DFT results

SrLaAg2Sn2 [P-3m1] was studied in r²SCAN+SOC, where its electronic DOS in a window of about ±0.2 eV centered on the Fermi energy equals 0.548 states/eV per atom.
Within PET-OMat-S (machine-learned potential), Cd₂Ge₂AsP₂Sb [C2, no. 5] is found to have a compression modulus of 52 GPa.